At the DFT (r2SCAN) level, Cs4Rb6Cd2O7 (P-1) shows an atomic volume of 27.7 Å³ per atom. According to DFT (r2SCAN), SrRu3C (Pm-3m) has a net magnetization of 0.00 μB/atom. At the PET-MAD (on structures that it relaxed, not DFT) level, the (1 0 1) Ge4Ni3Tc surface (Pm, monoclinic) shows an energy barrier for dissociating gaseous H2 on the surface from a machine learning force field (MLFF), with structures optimised by the same model of 0.00 eV and a dissociation barrier of adsorbed H2 (MLIP, on MLIP-relaxed structures) of 0.02 eV. At the HSE06 defect energies in mass action level, 3C-SiC, doped with 10^19 cm⁻³ Al, grown at 1800 °C with anion share 0.5 and 10^−1 bar of hydrogen, annealed at 1200 °C (remark: hydrogen from H2 or its compound with the anion, whichever gives it the lower chemical potential) shows a decimal logarithm of the hole number density per cubic centimetre of 18.76 and a solute supersaturation Δμ of -0.526 eV.